{"compound": "gas-phase reaction SnCp2 + H2O → SnCp(OH) + CpH", "method": "ωB97M-V//PBE0-D3(BJ)", "remark": "not checked against measurements", "ΔGr at 298 K and 1 bar [kJ/mol]": 16, "ΔGr at 500 K and 1 bar [kJ/mol]": 12, "ΔGr at 700 K and 1 bar [kJ/mol]": 7}
{"compound": "the gas-phase reaction InMe2(NiPr2) → InMe2(NHiPr) + propene", "method": "ωB97M-V//PBE0-D3(BJ)", "remark": "not checked against measurements", "ΔGr at 298 K and 1 bar [kJ/mol]": 6}